DFT results

| Crystal | Space group | Case | Theory | Remark | Result |
|---|---|---|---|---|---|
| BaFeSeO6 | C2 | AFM ↑↑↓↓ | r2SCAN | - | maximum local spin moment 1.765 μB; energy referenced to the calculation started from parallel spins 7.772 meV per Fe atom |
| Sc3In2N5 | Immm | - | r2SCAN | - | directionally averaged hole effective mass (harmonic mean) 0.555 m_e |
| RbErS2 | P63/mmc | - | PBEsol | - | calculated density 5.036 g/cm³; mean nearest-neighbour (NN) spacing 2.860 angstrom; lattice parameter a 4.015 angstrom; unit-cell edge length c 14.97 angstrom; average Rb-site bond length (6 nearest neighbors) 3.278 angstrom |
| Pb2Zn2SeTe3 | P-4m2 | pressurized to 6 GPa | PBEsol | - | power reflection coefficient at 589 nm 44.76 %; refractive index at a wavelength of 589 nm 3.981; extinction coefficient κ (λ = 589 nm) 2.005; refractive index at a wavelength of 193 nm 1.298; extinction coefficient κ (λ = 193 nm) 2.146 |
| CuGaSi2O6 | R3 | -1% biaxial strain in the (0001) plane | HSE06 | - | calculated minimum vertical band gap 2.754 eV; E_strained − E_unstrained 3.342 meV per atom; mean in-plane stress (negative in compression) -5.723 GPa |
| Y4AsSb3 | Cmmm | - | MACE-MPA-0 (machine-learned potential) | - | Voigt–Reuss–Hill shear modulus 38.47 GPa; polycrystalline Young's modulus (Hill) 95.46 GPa; Poisson's ratio (Hill) 0.241; polycrystalline longitudinal sound velocity 4.428 km s⁻¹; transverse elastic wave velocity in the polycrystal 2.588 km s⁻¹; Debye temperature (elastic) 278.9 K |
| KNaBa2Br6 | R3 | - | PET-OMAD-S (machine-learned potential) | - | C44 5.09 GPa; Poisson's ratio (Hill) 0.365; polycrystalline longitudinal sound velocity 2.330 km s⁻¹; transverse elastic wave velocity in the polycrystal 1.073 km s⁻¹; Debye temperature (elastic) 106.9 K |
| Mn2Pt3Ni5 | P4/mmm | - | optPBE-vdW | - | net magnetization 1.0 μB per atom |
| Hf3Zr2VN6 | P3m1 | - | LDA | - | electronic DOS in a window of about ±0.4 eV centered on the Fermi energy 0.417 states/eV per atom |
| TaNb3As4Se4 | C2 | - | PBEsol | - | volume 18 Å^3/atom |
| V2FeCu5 | P-4m2 | - | MACE-MPA-0 (machine-learned potential) | - | volume 12 Å^3/atom |
| Mg4ZnHgAs4 | P3m1 | - | TASK | - | onset of the high-absorption region (α ≥ 10/μm) 2.254 eV; power reflection coefficient at 589 nm 33.24 %; refractive index at a wavelength of 589 nm 3.700; extinction coefficient κ (λ = 589 nm) 0.278; refractive index at a wavelength of 193 nm 1.772; extinction coefficient κ (λ = 193 nm) 2.616 |
| LaCa6 | R-3 | - | PBEsol | - | electronic DOS in a window of about ±0.2 eV centered on the Fermi energy 1.563 states/eV per atom |
| CaNi2AlAs | I-4m2 | - | RPA@r2SCAN | - | formation energy -0.4 eV per atom |
| MgZnO2 | Pmmn | - | PBEsol | - | lattice parameter a 3.008 angstrom; cell parameter along the b axis 4.241 angstrom; unit-cell edge length c 5.987 angstrom; calculated density 5.292 g/cm³; mean nearest-neighbour (NN) spacing 2.105 angstrom |
| MgLa4Ag2Zn | R-3m | +1% uniaxial strain along [0001], other dimensions held | PBEsol | - | electronic DOS in a window of about ±0.2 eV centered on the Fermi energy 1.135 states/eV per atom; E_strained − E_unstrained 0.696 meV per atom; longitudinal stress in uniaxial tension (+) or compression (−) 0.836 GPa |
| YFe | P63/mmc | - | WC | - | volume 20 Å^3/atom |
| Cs2InBiI6 | Fm-3m | biaxially strained by -1.5% in the (111) plane | PBEsol | - | calculated energy band gap 0.0 eV |
| Mn2CuGe | P4/mmm | ferromagnetic alignment | r2SCAN | - | net magnetization 1.6 μB per atom |
| La4Ag3Au | P4/mmm | at 4 GPa | r2SCAN | - | volume 26 Å^3/atom |
| Ga3Cu3SeS5 | P31m | - | PET-OMat-S (machine-learned potential) | - | formation energy -0.4 eV per atom |
| Ti5Co6Ni | Immm | - | SCAN | doubtful: it includes the strain energy of another functional's geometry | formation energy -0.3 eV per atom |
| C8H10BrNO | P-1 | - | HSE06+D3 | - | calculated energy band gap 3.8 eV |
| YCu2Sn2 | P4/nmm | +2% biaxial strain in the (001) plane | HSE06 | - | volume 21 Å^3/atom |